According to r2SCAN+rVV10, tetragonal (P42/nmc) ZrO2 with La on 6.25% of the cation sites and Mo on 3.12% of the cation sites (stress-free, one quasi-random Zr29La2MoO64 cell) (remark: this method missed its lab check) has a mean static dielectric constant at fixed strain of 38.5, a minimum principal value of the static relative permittivity tensor at fixed strain of 24.0, a middle principal static relative permittivity at fixed strain of 41.1 and a greatest principal value of the static relative permittivity tensor at zero strain change of 50.3.